DFT results

crystal, space group, case, method, theoretical band gap [eV]
ilmenite-type ZnGeO3, -, -1% biaxial strain in the (10-10) plane, HSE06@PBE, 3.95
TlBiSe2, R-3m, +1% biaxial strain in the (0001) plane, revPBE, 0.40